Simulation summary

Within r2SCAN+rVV10//rev-vdW-DF2, the reaction WH2Cp2(g) + 4/3 (CH3)2NNH2(g) → W(s) + 2 cyclo[CH2CH2CH2CHCH](g) + 4/3 CH3NCH2(g) + 2/3 N2(g) (remark: this method missed its lab check, putting depositions too far uphill) is found to have an electronic reaction energy of -1.78 eV, a reaction free energy with each gas at 1 bar (200 °C) of -3.17 eV, a reaction free energy with each gas at 1 bar (300 °C) of -3.46 eV and a reaction free energy with each gas at 1 bar (400 °C) of -3.75 eV.
Within optB88-vdW//rev-vdW-DF2, the reaction Ti(N(CH3)2)2Cl2(g) + 2 Al(CH3)3(g) + 3/2 H2(g) → TiAl(s) + Al(CH3)Cl2(g) + 2 CH3NCH2(g) + 5 CH4(g) (remark: this method missed its lab check, putting depositions too far uphill) is found to have an electronic reaction energy of 0.10 eV, a reaction free energy with each gas at 1 bar (200 °C) of -1.63 eV, a reaction free energy with each gas at 1 bar (300 °C) of -2.00 eV and a reaction free energy with each gas at 1 bar (400 °C) of -2.36 eV.
Within r2SCAN+rVV10//rev-vdW-DF2, the reaction Mo(CH2CHCH2)Cp(CO)2(g) + 16/3 O3(g) → Mo(s) + 8 CO2(g) + 2 CO(g) + 5 H2(g) (remark: this method missed its lab check, putting depositions too far uphill) is found to have an electronic reaction energy of -38.74 eV, a reaction free energy with each gas at 1 bar (200 °C) of -44.80 eV, a reaction free energy with each gas at 1 bar (300 °C) of -45.91 eV and a reaction free energy with each gas at 1 bar (400 °C) of -47.02 eV.
Within rev-vdW-DF2, the reaction Ir(CH2CHCHCH2)Cp(g) + 10 H2O(g) → Ir(s) + CH2CHCHCH2(g) + 5 CO2(g) + 25/2 H2(g) (remark: this method missed its lab check, putting depositions too far uphill) is found to have an electronic reaction energy of 3.28 eV, a reaction free energy with each gas at 1 bar (200 °C) of -2.85 eV, a reaction free energy with each gas at 1 bar (300 °C) of -3.68 eV and a reaction free energy with each gas at 1 bar (400 °C) of -4.53 eV.
the gas–solid reaction TiI4(g) + SiCl4(g) + 4 H2(g) -> TiSi(s) + 4 HCl(g) + 4 HI(g) was studied in optB88-vdW//rev-vdW-DF2 (remark: this method missed its lab check, putting depositions too far uphill), where its electronic reaction energy equals 6.41 eV, its reaction free energy with each gas at 1 bar (200 °C) equals 4.83 eV, its reaction free energy with each gas at 1 bar (300 °C) equals 4.52 eV and its reaction free energy with each gas at 1 bar (400 °C) equals 4.21 eV.
Within optB88-vdW//rev-vdW-DF2, the reaction 3 Mo((CH3)3CN)2(N(CH3)2)2(g) + 5 SiCl4(g) → Mo3Si(s) + 6 CH3C(CH2)CH3(g) + 6 CH3NCH2(g) + 4 SiCl2(g) + 3 N2(g) + 12 HCl(g) (remark: this method missed its lab check, putting depositions too far uphill) is found to have an electronic reaction energy of 26.26 eV, a reaction free energy with each gas at 1 bar (200 °C) of 6.68 eV, a reaction free energy with each gas at 1 bar (300 °C) of 3.11 eV and a reaction free energy with each gas at 1 bar (400 °C) of -0.46 eV.
Within rev-vdW-DF2, the reaction Ru(CH2CHCH2)2(cod)(g) + 4 chd(g) → Ru(s) + 4 cyclo[CH2CH2CH2CH2CHCH](g) + 7/3 C6H6(g) (chd: 1,3-cyclohexadiene, cod: 1,5-cyclooctadiene) (remark: this method missed its lab check, putting depositions too far uphill) is found to have an electronic reaction energy of -5.04 eV, a reaction free energy with each gas at 1 bar (200 °C) of -5.88 eV, a reaction free energy with each gas at 1 bar (300 °C) of -6.07 eV and a reaction free energy with each gas at 1 bar (400 °C) of -6.25 eV.
the reaction MoH2Cp2(g) + 13/2 H2(g) + NH3(g) → MoN(s) + 2 C2H2(g) + 6 CH4(g) was studied in rev-vdW-DF2 (remark: this method missed its lab check, putting depositions too far uphill), where its electronic reaction energy equals -3.08 eV, its reaction free energy with each gas at 1 bar (200 °C) equals -2.58 eV, its reaction free energy with each gas at 1 bar (300 °C) equals -2.65 eV and its reaction free energy with each gas at 1 bar (400 °C) equals -2.70 eV.
the reaction Ru(dmbd)(CO)3(g) + Al(CH3)3(g) → RuAl(s) + 9/4 CHCCCH(g) + 3 CO(g) + 29/4 H2(g) (dmbd: 2,3-dimethylbutadiene) was studied in rev-vdW-DF2 (remark: this method missed its lab check, putting depositions too far uphill), where its electronic reaction energy equals 13.71 eV, its reaction free energy with each gas at 1 bar (200 °C) equals 5.45 eV, its reaction free energy with each gas at 1 bar (300 °C) equals 4.08 eV and its reaction free energy with each gas at 1 bar (400 °C) equals 2.70 eV.
the reaction Rh(acac)3(g) + 15/16 Si2H6(g) → Rh(s) + 15/8 SiH3OC(CH3)(CHC(CH3)(O))(g) + 9/8 CHCOH(g) + 1.406 C2H4(g) + 9/16 CO2(g) (acac: acetylacetonate) was studied in rev-vdW-DF2 (remark: this method missed its lab check, putting depositions too far uphill), where its electronic reaction energy equals 3.44 eV, its reaction free energy with each gas at 1 bar (200 °C) equals 0.66 eV, its reaction free energy with each gas at 1 bar (300 °C) equals 0.12 eV and its reaction free energy with each gas at 1 bar (400 °C) equals -0.40 eV.
the reaction Ni(CH2CHCH2)Cp(g) + 3 SiH3N(CH3)2(g) → NiSi2(s) + CpH(g) + SiH3CH2CHCH2(g) + 3 HN(CH3)2(g) + H2(g) was studied in rev-vdW-DF2 (remark: this method missed its lab check, putting depositions too far uphill), where its electronic reaction energy equals -1.39 eV, its reaction free energy with each gas at 1 bar (200 °C) equals -2.37 eV, its reaction free energy with each gas at 1 bar (300 °C) equals -2.62 eV and its reaction free energy with each gas at 1 bar (400 °C) equals -2.86 eV.
Within RPBE//rev-vdW-DF2, the reaction Ni(iPr-dad)2(g) + 9 HCHO(g) → Ni(s) + 7 CH3CCH(g) + 4 HCN(g) + 9 H2O(g) (iPr-dad: 1,4-diisopropyl-1,4-diazabutadiene) (remark: this method missed its lab check, putting depositions too far uphill) is found to have an electronic reaction energy of 6.76 eV, a reaction free energy with each gas at 1 bar (200 °C) of -1.96 eV, a reaction free energy with each gas at 1 bar (300 °C) of -3.66 eV and a reaction free energy with each gas at 1 bar (400 °C) of -5.35 eV.
the reaction Cu(hfac)2(g) + Al(CH3)3(g) → CuAl(s) + 7/4 Hhfac(g) + 3/4 CH3CCH(g) + 3/2 CH3F(g) + 1/2 CO(g) (Hhfac: hexafluoroacetylacetone (enol), hfac: hexafluoroacetylacetonate) was studied in RPBE//rev-vdW-DF2 (remark: this method missed its lab check, putting depositions too far uphill), where its electronic reaction energy equals 0.55 eV, its reaction free energy with each gas at 1 bar (200 °C) equals -1.21 eV, its reaction free energy with each gas at 1 bar (300 °C) equals -1.57 eV and its reaction free energy with each gas at 1 bar (400 °C) equals -1.91 eV.
Within rev-vdW-DF2, the reaction TiCpCl3(g) + 7/2 SiH2Cl2(g) → TiSi2(s) + 3/2 SiCl2(g) + 5/2 C2H2(g) + 7 HCl(g) (remark: this method missed its lab check, putting depositions too far uphill) is found to have an electronic reaction energy of 13.30 eV, a reaction free energy with each gas at 1 bar (200 °C) of 8.47 eV, a reaction free energy with each gas at 1 bar (300 °C) of 7.55 eV and a reaction free energy with each gas at 1 bar (400 °C) of 6.64 eV.
Within r2SCAN+rVV10//rev-vdW-DF2, the reaction Sc(acac)3(g) + 1/2 Si2H6(g) → ScSi(s) + 9/4 CH3C(O)CHCCH2(g) + 15/4 CO(g) + 21/4 H2(g) (acac: acetylacetonate) (remark: this method missed its lab check, putting depositions too far uphill) is found to have an electronic reaction energy of 15.88 eV, a reaction free energy with each gas at 1 bar (200 °C) of 7.69 eV, a reaction free energy with each gas at 1 bar (300 °C) of 6.25 eV and a reaction free energy with each gas at 1 bar (400 °C) of 4.82 eV.
the reaction MoCl4(g) + 6 Si2Cl6(g) → MoSi2(s) + 10 SiCl4(g) was studied in RPBE//rev-vdW-DF2 (remark: this method missed its lab check, putting depositions too far uphill), where its electronic reaction energy equals -4.14 eV, its reaction free energy with each gas at 1 bar (200 °C) equals -5.47 eV, its reaction free energy with each gas at 1 bar (300 °C) equals -5.70 eV and its reaction free energy with each gas at 1 bar (400 °C) equals -5.92 eV.
the reaction Zr(CH3O)(MeCp)2(CH3)(g) + 2 [Al(N(CH3)2)3]2(g) → ZrAl3(s) + Al(MeCp)(g) + 7/6 cyclo[C(CH2)CHCHCHCH](g) + 12 CH3NCH2(g) + CO(g) + 9 H2(g) was studied in optB88-vdW//rev-vdW-DF2 (remark: this method missed its lab check, putting depositions too far uphill), where its electronic reaction energy equals 28.03 eV, its reaction free energy with each gas at 1 bar (200 °C) equals 9.65 eV, its reaction free energy with each gas at 1 bar (300 °C) equals 6.46 eV and its reaction free energy with each gas at 1 bar (400 °C) equals 3.25 eV.
Within optB88-vdW//rev-vdW-DF2, Co(CH2CHCH2)(CO)3(g) + (9/2) O2(g) = Co(s) + 6 CO2(g) + (5/2) H2(g) (remark: this method missed its lab check, putting depositions too far uphill) is found to have an electronic reaction energy of -18.97 eV, a reaction free energy with each gas at 1 bar (200 °C) of -20.61 eV, a reaction free energy with each gas at 1 bar (300 °C) of -20.90 eV and a reaction free energy with each gas at 1 bar (400 °C) of -21.18 eV.
Within optB88-vdW//rev-vdW-DF2, the reaction HfF4(g) + 3 SiH3N(CH3)2(g) → HfSi(s) + 3 CH3NCH2(g) + 2 SiF2(g) + 6 H2(g), per HfF4 consumed (remark: this method missed its lab check, putting depositions too far uphill) is found to have an electronic reaction energy of 7.09 eV, a reaction free energy with each gas at 1 bar (200 °C) of 2.08 eV, a reaction free energy with each gas at 1 bar (300 °C) of 1.20 eV and a reaction free energy with each gas at 1 bar (400 °C) of 0.31 eV.
Within optB88-vdW//rev-vdW-DF2, the reaction 27/2 ScSi(s) + Sc(acac)3(g) → 2 Sc2O3(s) + 21/2 ScH2(s) + 27/2 SiC(s) + 3/2 C(s) (acac: acetylacetonate) (remark: this method missed its lab check, putting depositions too far uphill) is found to have an electronic reaction energy of -27.28 eV, a reaction free energy with each gas at 1 bar (200 °C) of -26.12 eV, a reaction free energy with each gas at 1 bar (300 °C) of -25.41 eV and a reaction free energy with each gas at 1 bar (400 °C) of -24.72 eV.
the reaction 5 Mo(N(CH3)2)4(g) + 3/2 Si2H6(g) → Mo5Si3(s) + 29/2 HN(CH3)2(g) + 11/2 CH3NCH2(g) was studied in rev-vdW-DF2 (remark: this method missed its lab check, putting depositions too far uphill), where its electronic reaction energy equals -5.31 eV, its reaction free energy with each gas at 1 bar (200 °C) equals -14.76 eV, its reaction free energy with each gas at 1 bar (300 °C) equals -16.77 eV and its reaction free energy with each gas at 1 bar (400 °C) equals -18.76 eV.
Within r2SCAN+rVV10//rev-vdW-DF2, the reaction NiCp(NO)(g) → Ni(s) + 13/4 C(s) + 1/2 CO2(g) + 1/2 N2(g) + 5/4 CH4(g) (remark: this method missed its lab check, putting depositions too far uphill) is found to have an electronic reaction energy of -4.46 eV, a reaction free energy with each gas at 1 bar (200 °C) of -5.20 eV, a reaction free energy with each gas at 1 bar (300 °C) of -5.34 eV and a reaction free energy with each gas at 1 bar (400 °C) of -5.47 eV.
the reaction Ni(iPr-dad)2(g) + 1/2 [Al(N(CH3)2)3]2(g) → NiAl(s) + 2 iPr-dad(g) + 3/2 HN(CH3)2(g) + 3/2 CH3NCH2(g) (iPr-dad: 1,4-diisopropyl-1,4-diazabutadiene) was studied in optB88-vdW//rev-vdW-DF2 (remark: this method missed its lab check, putting depositions too far uphill), where its electronic reaction energy equals 3.43 eV, its reaction free energy with each gas at 1 bar (200 °C) equals 0.06 eV, its reaction free energy with each gas at 1 bar (300 °C) equals -0.59 eV and its reaction free energy with each gas at 1 bar (400 °C) equals -1.23 eV.
Within RPBE//rev-vdW-DF2, the reaction 13/2 [AlH(CH3)2]2(g) + [NiCl2]2(g) → Ni2Al3(s) + 6 Al(CH3)3(g) + 4 Al(CH3)2Cl(g) + 13/2 H2(g) (remark: this method missed its lab check, putting depositions too far uphill) is found to have an electronic reaction energy of -5.37 eV, a reaction free energy with each gas at 1 bar (200 °C) of -11.64 eV, a reaction free energy with each gas at 1 bar (300 °C) of -12.84 eV and a reaction free energy with each gas at 1 bar (400 °C) of -14.04 eV.
the reaction Ti(N(CH3)2)2Cl2(g) + 2 (CH3)2NNH2(g) → TiN(s) + 4 CH3NCH2(g) + 2 H2(g) + 1/6 N2(g) + 2 HCl(g) + 2/3 NH3(g) was studied in RPBE//rev-vdW-DF2 (remark: this method missed its lab check, putting depositions too far uphill), where its electronic reaction energy equals 2.45 eV, its reaction free energy with each gas at 1 bar (200 °C) equals -2.35 eV, its reaction free energy with each gas at 1 bar (300 °C) equals -3.15 eV and its reaction free energy with each gas at 1 bar (400 °C) equals -3.95 eV.
Within r2SCAN+rVV10//rev-vdW-DF2, the reaction 3 Hf(N(CH3)2)4(g) + 5 (CH3)2NNH2(g) → Hf3N4(s) + 17 CH3NCH2(g) + 12 H2(g) + NH3(g) (remark: this method missed its lab check, putting depositions too far uphill) is found to have an electronic reaction energy of 11.57 eV, a reaction free energy with each gas at 1 bar (200 °C) of -6.55 eV, a reaction free energy with each gas at 1 bar (300 °C) of -9.55 eV and a reaction free energy with each gas at 1 bar (400 °C) of -12.58 eV.
Within RPBE//rev-vdW-DF2, the reaction Ir(EtCp)(cod)(g) + AlH3(N(CH3)3)(g) → IrAl(s) + cyclo[C(CHCH3)CHCHCHCH](g) + N(CH3)3(g) + 4 C2H4(g) (cod: 1,5-cyclooctadiene) (remark: this method missed its lab check, putting depositions too far uphill) is found to have an electronic reaction energy of -0.99 eV, a reaction free energy with each gas at 1 bar (200 °C) of -4.52 eV, a reaction free energy with each gas at 1 bar (300 °C) of -5.22 eV and a reaction free energy with each gas at 1 bar (400 °C) of -5.92 eV.
Within optB88-vdW//rev-vdW-DF2, the reaction 2 Ru(Me-amd)2(CO)2(g) + 6 SiH3Cl(g) → Ru2Si3(s) + 4 CH3NCCH2(g) + 3 SiCl2(g) + 4 HCN(g) + 4 CO(g) + 15 H2(g) (Me-amd: N,N'-dimethylacetamidinate) (remark: this method missed its lab check, putting depositions too far uphill) is found to have an electronic reaction energy of 18.51 eV, a reaction free energy with each gas at 1 bar (200 °C) of 1.54 eV, a reaction free energy with each gas at 1 bar (300 °C) of -1.45 eV and a reaction free energy with each gas at 1 bar (400 °C) of -4.46 eV.
Within optB88-vdW//rev-vdW-DF2, the reaction Rh(acac)3(g) + SiHCl3(g) + 5/2 H2(g) → RhSi(s) + 3 CH3CCH(g) + 3 CH2CO(g) + 3 HCl(g) + 3 H2O(g) (acac: acetylacetonate) (remark: this method missed its lab check, putting depositions too far uphill) is found to have an electronic reaction energy of 10.39 eV, a reaction free energy with each gas at 1 bar (200 °C) of 3.63 eV, a reaction free energy with each gas at 1 bar (300 °C) of 2.33 eV and a reaction free energy with each gas at 1 bar (400 °C) of 1.04 eV.
ZrSi2 deposition via ZrF4(g) + 3 SiH3CH3(g) → ZrSi2(s) + SiF4(g) + 3 H2(g) + 3 CH4(g) was studied in optB88-vdW//rev-vdW-DF2 (remark: this method missed its lab check, putting depositions too far uphill), where its electronic reaction energy equals -1.51 eV, its reaction free energy with each gas at 1 bar (200 °C) equals -2.56 eV, its reaction free energy with each gas at 1 bar (300 °C) equals -2.79 eV and its reaction free energy with each gas at 1 bar (400 °C) equals -3.02 eV.
Within r2SCAN+rVV10//rev-vdW-DF2, the reaction Pt(acac)2(g) + 3/4 Zn(C2H5)2(g) → Pt(s) + 3/4 Zn(g) + 7/4 Hacac(g) + 15/8 C2H4(g) + 1/2 CO(g) (Hacac: acetylacetone (enol), acac: acetylacetonate) (remark: this method missed its lab check, putting depositions too far uphill) is found to have an electronic reaction energy of 1.33 eV, a reaction free energy with each gas at 1 bar (200 °C) of -1.11 eV, a reaction free energy with each gas at 1 bar (300 °C) of -1.58 eV and a reaction free energy with each gas at 1 bar (400 °C) of -2.03 eV.
Within RPBE//rev-vdW-DF2, the reaction 2 Al(CH3CH(CH2)CH3)3(g) + Cu(acac)2(g) → CuAl2(s) + 3/2 CH3CHCHC(CH3)O(g) + 6 CH3C(CH2)CH3(g) + 5/2 CO(g) + 4 H2(g) (acac: acetylacetonate) (remark: this method missed its lab check, putting depositions too far uphill) is found to have an electronic reaction energy of 4.62 eV, a reaction free energy with each gas at 1 bar (200 °C) of -4.57 eV, a reaction free energy with each gas at 1 bar (300 °C) of -6.21 eV and a reaction free energy with each gas at 1 bar (400 °C) of -7.85 eV.